{"formula": "Ti3CuBiCa3O12", "sg": "P1, #1", "xc": "r2SCAN", "shear elastic modulus [GPa]": 89, "modulus of elasticity [GPa]": 226}
{"formula": "W9InAs2", "sg": "P4/mmm", "xc": "r2SCAN", "magnetic moment [μB per atom]": 0.00}
{"formula": "FeMoSi", "sg": "Pnma, #62", "xc": "r2SCAN+rVV10", "maximum magnetic moment on an individual atom [Bohr magnetons]": 2.40, "volume magnetization μ0M [T]": 0.00, "magnitude of the spin polarization at the Fermi level [%]": 0.00, "energetic preference for ferromagnetism over the lowest-lying alternative ordering [meV per magnetic atom]": -32}
{"formula": "Mo6Mg4O15", "sg": "Fmm2, #42", "xc": "r2SCAN", "bulk elastic modulus [GPa]": 142}
{"formula": "Ni4La3O12(02-21) slab", "sg": "R-3c, #167", "xc": "r2SCAN", "E_surf [J/m²]": 1.05}
{"formula": "Zn8Ag3Ca3", "sg": "Immm, #71", "xc": "r2SCAN", "mass density [g/cc]": 6.08, "decomposition energy ΔEd (compound minus competing phases) [meV per atom]": 12, "cohesive energy Ec [eV per atom]": 2.16, "Fermi-level density of states [per eV per atom]": 0.39}
{"formula": "BeB144O23", "sg": "Cm", "xc": "r2SCAN", "mass density [g/cc]": 2.61, "decomposition energy ΔEd (compound minus competing phases) [meV per atom]": 21, "cohesive energy Ec [eV per atom]": 6.39}
{"formula": "Ge6Ir4Te3Se3", "sg": "R-3, #148", "xc": "r2SCAN+rVV10", "heat of formation [eV per atom]": -0.44}
{"formula": "MgAl2Te2S2", "sg": "C2", "case": "Be on Al's site", "xc": "the study of a defect (r2SCAN+rVV10, against HSE06's band edges, with one trapped carrier's self-interaction removed)", "defect formation energy (DFE) with EF at the center of the band gap, under defect-favoring growth conditions [eV]": 0.63}
{"formula": "HfGe2", "sg": "I41/amd", "case": "(116) surface", "xc": "RPBE", "remark": "on (116), next to Ge and Hf", "dissociative adsorption barrier of gas-phase H2 (RPBE) [eV]": 0.38, "dissociation barrier of adsorbed H2 (RPBE) [eV]": 0.60, "DFT-RPBE transition state energy for dissociative chemisorption of H2 [eV]": 0.38, "final-state energy EFS for H2 dissociation (adjacent fragments, RPBE) [eV]": 0.15}
{"formula": "indium monoselenide", "sg": "Pnnm, #58", "case": "hydrogen interstitial defect (H_i)", "xc": "r2SCAN, against HSE06's band edges", "EC − ED [eV]": 0.36, "acceptor charge transition level referenced to the VBM [eV]": 1.22, "deepest defect transition level, from the nearer of the VBM and CBM [eV]": 0.36, "ΔE_form(H_i, q = +1) at the VBM [eV]": 0.63}
{"formula": "Zr3Pd3Sb4", "sg": "I-43d", "case": "(110) surface", "xc": "r2SCAN", "remark": "on (110), C next to Zr, H to Pd and Zr", "r²SCAN co-adsorption energy of adjacent CH4 fragments [eV]": 0.07}